At the DFT (PBEsol) level, Sc2Ru3In [Cmmm] shows a calculated band gap of 0.00 eV.
At the r2SCAN+rVV10 level, AlB2N3 [Cm] (at 7.5 GPa) shows a calculated band gap of 3.21 eV.
At the DD-PBE0 level, ordered MgSe0.5S0.5 [P3m1] (2 + 2 superlattice) shows a calculated band gap of 4.34 eV.
At the r2SCAN meta-GGA level, Ta2Cu [Fmmm] shows a calculated band gap of 0.00 eV.
According to HSEsol, SnMoS3Te [P3m1] (at 4 GPa) has a calculated band gap of 0.00 eV.
According to TPSSh, BeCdSi2As4 [I-4] (-1.5% uniaxial strain along [001]) has a calculated band gap of 1.73 eV.
At the AM05 level, LaSH [P-6m2] shows a calculated band gap of 1.89 eV.
According to HSE06 hybrid DFT, MgPt2Al [P4/mmm] (on the lattice of MgAu2Al) has a calculated band gap of 0.00 eV.